| Compound | Space group | System | Functional | DOS within ~0.2 eV of EF [states/eV per atom] |
|---|---|---|---|---|
| BaZnCd₃ | I4mm | on the lattice of BaZnIn3 | DFT (LDA) | 0.706 |